Simulation summary

- Ag2CuSn [Pmm2], +1% uniaxial strain along [001], other dimensions held: r2SCAN mean distance to the nearest neighbour 2.849 Å, shortest distance from Cu to its first shell of neighbours 2.838 Å, longest distance from Cu to its first shell of neighbours 3.007 Å
- ruthenium cobalt nickel silicide (RuCo$_2$Ni$_2$Si$_{10}$) [R$\bar{3}$m, No. 166], under biaxial strain of +2% in the (0001) plane, other dimensions fixed: PBEsol mean distance to the nearest neighbour 2.321 Å, shortest distance from Co to its first shell of neighbours 2.258 Å, longest distance from Co to its first shell of neighbours 2.371 Å
- niobium tungsten molybdenum selenide (NbW$_2$MoSe$_8$) [Pmm2, No. 25], uniaxial [001] strain of +3%, laterally clamped: PBE+D3(BJ) mean distance to the nearest neighbour 2.548 Å, shortest distance from Se to its first shell of neighbours 2.541 Å, longest distance from Se to its first shell of neighbours 2.607 Å
- Ag4CuNiSn2 [Pm], -3.6% biaxial strain in the (010) plane, other dimensions held: PBEsol mean distance to the nearest neighbour 2.710 Å, shortest distance from Sn to its first shell of neighbours 2.690 Å, longest distance from Sn to its first shell of neighbours 2.892 Å
- cadmium pyrophosphate (Cd$_2$P$_2$O$_7$) [C2/m, No. 12], cell parameters taken from Cd$_2$V$_2$O$_7$: PBE mean distance to the nearest neighbour 1.700 Å, mean distance from the P site to its 4 nearest neighbours 1.572 Å
- titanium tantalum niobium carbide (TiTa$_2$NbC$_4$) [R3m, No. 160], under biaxial strain of +2% in the (0001) plane, other dimensions fixed: PBEsol mean distance to the nearest neighbour 2.227 Å, shortest distance from Nb to its first shell of neighbours 2.237 Å, longest distance from Nb to its first shell of neighbours 2.256 Å
- tantalum aluminum carbide (Ta$_3$AlC$_2$) [P6$_3$/mmc, No. 194], under biaxial strain of -2.25% in the (0001) plane, other dimensions fixed: PBE mean distance to the nearest neighbour 2.282 Å, shortest distance from Ta to its first shell of neighbours 2.168 Å, longest distance from Ta to its first shell of neighbours 2.194 Å
- AuAgO$_8$Cl$_2$ [R3m, No. 160], cell parameters taken from AuAgO$_8$Br$_2$: PBE+D3(BJ) mean distance to the nearest neighbour 1.613 Å, mean distance from the Cl site to its 4 nearest neighbours 1.469 Å
- Co-Pt-Ni compound CoPt$_2$Ni [Cmmm, No. 65], under biaxial strain of +1.5% in the (100) plane, other dimensions fixed: PBEsol (remark: not the ground state) mean distance to the nearest neighbour 2.637 Å, shortest distance from Pt to its first shell of neighbours 2.637 Å, longest distance from Pt to its first shell of neighbours 2.724 Å
- SnGeS$_2$, atomically thin sheet, cell parameters taken from SnGeSe$_2$: rev-vdW-DF2 mean distance to the nearest neighbour 2.500 Å, height between the outermost atoms 8.081 Å, mean distance from the S site to its 3 nearest neighbours 2.595 Å
- Pt$_2$GeSi [Pmc2$_1$, No. 26], under biaxial strain of +1.5% in the (001) plane, other dimensions fixed: PBE mean distance to the nearest neighbour 2.460 Å, shortest distance from Pt to its first shell of neighbours 2.409 Å, longest distance from Pt to its first shell of neighbours 3.046 Å
- scandium yttrium gallium nitride (ScYGaN$_3$) [Cm, No. 8], cell parameters taken from ScInGaN$_3$: PBEsol mean distance to the nearest neighbour 2.009 Å, mean distance from the Y site to its 4 nearest neighbours 2.170 Å
- Hf2Ti2AlN3 [P-3m1], +1.5% biaxial strain in the (0001) plane, other dimensions held: PBEsol mean distance to the nearest neighbour 2.258 Å, shortest distance from N to its first shell of neighbours 2.099 Å, longest distance from N to its first shell of neighbours 2.262 Å
- CsRbGe$_2$Br$_6$ [Pm, No. 6], cell parameters taken from CsRbGe$_2$I$_6$: PBEsol mean distance to the nearest neighbour 2.716 Å, mean distance from the Br site to its first shell of neighbours 2.904 Å
- Mo$_4$S$_3$Te$_5$ [Cm, No. 8], uniaxial [010] strain of -3.6%, laterally clamped: r2SCAN+rVV10 mean distance to the nearest neighbour 2.524 Å, shortest distance from Te to its first shell of neighbours 2.684 Å, longest distance from Te to its first shell of neighbours 2.738 Å
- wurtzite MgTe [P63mc], +2% biaxial strain in the (11-20) plane, other dimensions held: PBEsol mean distance to the nearest neighbour 2.821 Å, shortest distance from Mg to its first shell of neighbours 2.821 Å, longest distance from Mg to its first shell of neighbours 2.835 Å
- Ba$_3$SrO$_2$I$_4$ [Cm, No. 8], uniaxial [010] strain of -3.6%, laterally clamped: PBE mean distance to the nearest neighbour 2.878 Å, shortest distance from O to its first shell of neighbours 2.374 Å, longest distance from O to its first shell of neighbours 2.534 Å
- lead aluminum niobium oxide (Pb$_2$AlNbO$_6$) [P4/mmm, No. 123], cell parameters taken from Pb$_2$RuNbO$_6$: PBE mean distance to the nearest neighbour 2.144 Å, mean distance from the Al site to its 6 nearest neighbours 2.016 Å
- Na$_2$ClBr [R$\bar{3}$m, No. 166], under biaxial strain of +2% in the (10$\bar{1}$0) plane, other dimensions fixed: PBE mean distance to the nearest neighbour 2.922 Å, shortest distance from Br to its first shell of neighbours 3.000 Å, longest distance from Br to its first shell of neighbours 3.024 Å
- Fe-Co-Ni compound FeCoNi$_2$ [Cm, No. 8], under biaxial strain of +3% in the (001) plane, other dimensions fixed: LDA mean distance to the nearest neighbour 2.458 Å, shortest distance from Fe to its first shell of neighbours 2.467 Å, longest distance from Fe to its first shell of neighbours 2.514 Å
- PbSi$_2$CGe$_2$ [P3m1, No. 156], cell parameters taken from SnSi$_2$CGe$_2$: PBE mean distance to the nearest neighbour 2.253 Å, mean distance from the Pb site to its first shell of neighbours 2.313 Å
- cadmium silicon phosphide (CdSiP$_2$) [R3m, No. 160], cell parameters taken from PbSiP$_2$: rev-vdW-DF2 mean distance to the nearest neighbour 2.323 Å, mean distance from the Cd site to its 3 nearest neighbours 2.455 Å
- indium aluminum phosphide (In$_3$Al$_2$P$_5$) [I$\bar{4}$m2, No. 119], under biaxial strain of +2% in the (001) plane, other dimensions fixed: PBEsol mean distance to the nearest neighbour 2.492 Å, shortest distance from P to its first shell of neighbours 2.426 Å, longest distance from P to its first shell of neighbours 2.565 Å
- Ag-Cu-Al compound AgCuAl$_2$ [Imm2, No. 44], cell parameters taken from NiCuAl$_2$: PBE mean distance to the nearest neighbour 2.497 Å, mean distance from the Ag site to its 12 nearest neighbours 2.666 Å